* Co4NiTa (F-43m): DFT-PBEsol mean density of states in a window of roughly ±0.2 eV centred on EF 1.720 states/eV per atom, spin polarisation in the vicinity of the Fermi level -66.03 %, maximum spin magnetic moment on a single atom 0.966 Bohr magnetons
* Zr2InN (P63/mmc), +2% biaxial strain in the (11-20) plane: r²SCAN+SOC mean density of states in a window of roughly ±0.2 eV centred on EF 0.416 states/eV per atom
* SrTiPt2Ga (I-4m2): DFT-HSE06 lowest q = 0 optical phonon frequency ν_opt (minus sign if imaginary) 94.17 cm-1
* Ca6O8Zr (Fm-3m): DFT-r2SCAN lowest q = 0 optical phonon frequency ν_opt (minus sign if imaginary) 120.3 cm-1, directionally averaged lattice thermal conductivity κL at 300 K 7.620 W/(m·K), mean phonon thermal conductivity κph at 300 K, excluding phonon-isotope scattering 7.701 W/(m·K)